| Crystal | Symmetry | Case | Theory | Remark | E_surf [J/m2] |
|---|---|---|---|---|---|
| Sc5SnTe5 | C2/m | (010)-oriented surface, 8.7 Å thick layer | DFT-PBEsol | - | 0.49 |
| Cs3RbNa2As2 | P3m1 | (11-20)-oriented surface, 8.1 Å thick layer | MS-B86bl | doubtful: it includes the strain energy of another functional's geometry | 0.18 |
| CrIr | P-6m2 | (11-20)-oriented surface, 9.3 Å thick layer | DFT (LDA) | doubtful: it includes the strain energy of another functional's geometry | 3.47 |
| Cd2HgS2Te | Imm2 | (100) surface, 12.9 Å film | DFT (LDA) | doubtful: it includes the strain energy of another functional's geometry | 0.43 |